Computed values

orthorhombic vanadia (space group Pmmn, No. 59) | r2SCAN | electronic part of the relative permittivity (ε$_{el}$) 5.26 [experiment: electronic permittivity = 4]
wurtzite InSb (space group P63mc) | HSE06+D3 | electronic part of the relative permittivity (ε$_{el}$) 12.24 | frequency of the lowest Γ-point optical mode 29 1/cm | maximum phonon frequency ω$_{max}$ at Γ (with NAC) 201 1/cm [experiment: InSb (F-43m): electronic permittivity = 15.68 (n-type)]
thallium(I) triiodide (space group C2/m, No. 12) | r2SCAN | electronic part of the relative permittivity (ε$_{el}$) 8.63 | frequency of the lowest Γ-point optical mode 19 1/cm | maximum phonon frequency ω$_{max}$ at Γ (with NAC) 153 1/cm | in-plane optical anisotropy Δn 2.222
HfHF$_{3}$ (space group R$\bar{3}$m, No. 166) | r2SCAN | electronic part of the relative permittivity (ε$_{el}$) 3.75 | lowest optical phonon frequency -205 1/cm | maximum phonon frequency ω$_{max}$ at Γ (with NAC) 1587 1/cm | maximum principal refractive index n$_{max}$ 2.29 | maximum principal-axis Born charge Z* for Hf 6.10 e
LiCo$_{3}$O$_{5}$ (space group Cm, No. 8) | r2SCAN+U | electronic part of the relative permittivity (ε$_{el}$) 6.86 | lowest optical phonon frequency 168 1/cm | maximum phonon frequency ω$_{max}$ at Γ (with NAC) 740 1/cm | frequency of Li vibrating in phase with its periodic images 415 1/cm
TlAgTe (space group Pnma, No. 62) | r2SCAN | electronic part of the relative permittivity (ε$_{el}$) 14.72 | frequency of the lowest Γ-point optical mode 22 1/cm | maximum phonon frequency ω$_{max}$ at Γ (with NAC) 128 1/cm
zirconium orthogermanate (space group I4$_{1}$md, No. 109) | r2SCAN | electronic part of the relative permittivity (ε$_{el}$) 4.55 | frequency of the lowest Γ-point optical mode 37 1/cm | maximum phonon frequency ω$_{max}$ at Γ (with NAC) 830 1/cm
high-pressure orthorhombic iron tetraphosphide | r2SCAN | electronic part of the relative permittivity (ε$_{el}$) 17.28 | lowest optical phonon frequency 176 1/cm | maximum phonon frequency ω$_{max}$ at Γ (with NAC) 527 1/cm | average Fe BEC -5.84 e | maximum principal refractive index n$_{max}$ 4.24
Li3VS4 (space group P-43m) | r2SCAN | electronic part of the relative permittivity (ε$_{el}$) 3.06 | frequency of the lowest Γ-point optical mode 86 1/cm | maximum phonon frequency ω$_{max}$ at Γ (with NAC) 534 1/cm
Na3AlF6 (space group R3) | r2SCAN | electronic part of the relative permittivity (ε$_{el}$) 1.82 | frequency of the lowest Γ-point optical mode 101 1/cm | maximum phonon frequency ω$_{max}$ at Γ (with NAC) 674 1/cm | mean polar phonon frequency 151 1/cm
Ba2Bi2O2S3 (space group C2/m) | r2SCAN | electronic part of the relative permittivity (ε$_{el}$) 6.81 | frequency of the lowest Γ-point optical mode 38 1/cm | maximum phonon frequency ω$_{max}$ at Γ (with NAC) 590 1/cm | mean polar phonon frequency 44 1/cm
AgScS$_{2}$ (space group R$\bar{3}$m, No. 166) | r2SCAN | electronic part of the relative permittivity (ε$_{el}$) 7.93 | lowest optical phonon frequency 41 1/cm | maximum phonon frequency ω$_{max}$ at Γ (with NAC) 360 1/cm | frequency of Ag vibrating in phase with its periodic images 52 1/cm
RbCdZrF7 (space group Cmcm) | r2SCAN | electronic part of the relative permittivity (ε$_{el}$) 2.25 | frequency of the lowest Γ-point optical mode -43 1/cm | maximum phonon frequency ω$_{max}$ at Γ (with NAC) 601 1/cm
potassium trifluorostannate(II) (space group Imm2, No. 44) | r2SCAN | electronic part of the relative permittivity (ε$_{el}$) 2.56 | frequency of the lowest Γ-point optical mode 20 1/cm | maximum phonon frequency ω$_{max}$ at Γ (with NAC) 490 1/cm
lithium calcium germanate (space group I$\bar{4}$2m, No. 121) | r2SCAN | electronic part of the relative permittivity (ε$_{el}$) 3.12 | lowest optical phonon frequency 185 1/cm | maximum phonon frequency ω$_{max}$ at Γ (with NAC) 819 1/cm | dielectric factor 1/ε∞ − 1/ε0 in the Fröhlich coupling 0.215
tetragonal BiOBr (space group P4/nmm) | HSE06 | electronic part of the relative permittivity (ε$_{el}$) 5.00 | frequency of the lowest Γ-point optical mode 50 1/cm | maximum phonon frequency ω$_{max}$ at Γ (with NAC) 538 1/cm
cubic perovskite TlCaF$_{3}$ | HSE06 | electronic part of the relative permittivity (ε$_{el}$) 2.62 | frequency of the lowest Γ-point optical mode -44 1/cm | maximum phonon frequency ω$_{max}$ at Γ (with NAC) 459 1/cm
lutetium oxide hydroxide (space group P2$_{1}$/m, No. 11) | r2SCAN | electronic part of the relative permittivity (ε$_{el}$) 3.58 | frequency of the lowest Γ-point optical mode 123 1/cm | maximum phonon frequency ω$_{max}$ at Γ (with NAC) 3814 1/cm
Sr$_{2}$ZnTeO$_{6}$ (space group C2/m, No. 12) | r2SCAN | electronic part of the relative permittivity (ε$_{el}$) 3.92 | frequency of the lowest Γ-point optical mode 58 1/cm | maximum phonon frequency ω$_{max}$ at Γ (with NAC) 738 1/cm | mean polar phonon frequency 176 1/cm
K2TeOF4 (space group Cmcm) | r2SCAN | electronic part of the relative permittivity (ε$_{el}$) 2.36
CuBe$_{2}$GaS$_{4}$ (space group I$\bar{4}$2m, No. 121) | r2SCAN | electronic part of the relative permittivity (ε$_{el}$) 5.99 | frequency of the lowest Γ-point optical mode 126 1/cm | maximum phonon frequency ω$_{max}$ at Γ (with NAC) 609 1/cm | mean polar phonon frequency 313 1/cm
Cu3TaTe4 (space group P-43m) | r2SCAN | electronic part of the relative permittivity (ε$_{el}$) 8.44 | frequency of the lowest Γ-point optical mode 65 1/cm | maximum phonon frequency ω$_{max}$ at Γ (with NAC) 226 1/cm | dielectric factor 1/ε∞ − 1/ε0 in the Fröhlich coupling 0.0044
Ra2ZrSe4 (space group Pbam) | r2SCAN | electronic part of the relative permittivity (ε$_{el}$) 6.41
LS2 (space group Ccc2, No. 37) | r2SCAN | electronic part of the relative permittivity (ε$_{el}$) 2.42